DFT results

formula  system  theory  remark  total spin population on the Cu atoms [electrons]  total spin population on the Hf atoms [electrons]  total spin population on the O atoms [electrons]  total spin population on the Sc atoms [electrons]
monoclinic HfO2  Sc_Hf–Cu_i, spin-1/2 center with charge -1 and roughly C1 symmetry  PBEsol on HSE06 geometries  this charge is never the stable one  0.25  0.36  0.38  0.01